First-principles data

Compound	Space group	Case	Theory	Nuclear quadrupole coupling constant of ¹¹B [MHz]	EFG asymmetry parameter η	Voronoi atomic spin population ρ [electrons]	s-projected spin magnetization within the atom's PAW sphere [electrons]	p-orbital spin population in the atom's PAW sphere [electrons]
boron nitride	F-43m	V(N)-H(i) pair, charge +1, spin 1/2, about C3v symmetry, nucleus: B with 1 H at 1.22 Å and 3 N at 1.54 Å, 1.22 Å from the atom with the most spin	HSE06 hybrid DFT	-0.66	0.00	0.132	0.031	0.134